Computed values

LaPt₂Al [Pnma]; r2SCAN meta-GGA; elongation of the equilibrium morphology 1.02; particle flatness (Wulff model) 1.02; percentage area of the main crystallographic form in the equilibrium habit 29 %; weighted surface energy γ̄ (Wulff shape) 1.191 J/m^2; energy of formation for a particle 5 nanometres in size -1.034 eV/atom; sphericity of the Wulff shape 0.94
Ag₂HgSiTe₄ [I4̄2m]; r2SCAN+rVV10; elongation of the equilibrium morphology 1; particle flatness (Wulff model) 1.14; percentage area of the main crystallographic form in the equilibrium habit 55 %; weighted surface energy γ̄ (Wulff shape) 0.37 J/m^2; energy of formation for a particle 5 nanometres in size -0.005 eV/atom; sphericity of the Wulff shape 0.93
ordered Sn₀.₇₅Ge₀.₂₅ [P4̄m2]; r2SCAN+rVV10; elongation of the equilibrium morphology 1; particle flatness (Wulff model) 1; percentage area of the main crystallographic form in the equilibrium habit 22 %; weighted surface energy γ̄ (Wulff shape) 0.82 J/m^2; energy of formation for a particle 5 nanometres in size 0.237 eV/atom; sphericity of the Wulff shape 0.98
TiNbCu [P4/nmm]; r2SCAN meta-GGA; elongation of the equilibrium morphology 1.01; particle flatness (Wulff model) 1; percentage area of the main crystallographic form in the equilibrium habit 37 %; weighted surface energy γ̄ (Wulff shape) 2.14 J/m^2; energy of formation for a particle 5 nanometres in size 0.183 eV/atom; sphericity of the Wulff shape 0.96